First-principles data

densified glassy SiO2, reaction Si-O + H2O → Si-OH + H-O of one molecule with one Si-O bond, a single typical 1.62 Å bond between the attacked Si (bound to 4 O) and the leaving O (bound to 2 Si, bond angle 137°)
functional: PBE0-D3(BJ) on r2SCAN+rVV10 geometries
remark: barely checked against measurements; the glass is a bond-switching model; probably about 0.2 eV too low, to judge by coupled cluster on molecules; the attacked bond doesn't fully break
saddle-point energy (isolated molecule + pristine glass taken as zero): 1.68 eV